Simulation summary

amorphous InGaZnO4 of low density (5.53 g/cm³), O atom (bonded to 1 In and 2 Ga at 1.83 to 2.08 Å), defect-free, quenched sample 8 by r2SCAN (remark: such values missed their lab check; a learned potential made the glass) → quadrupole coupling C_Q of ¹⁷O 4.77 MHz, field-gradient asymmetry η 0.20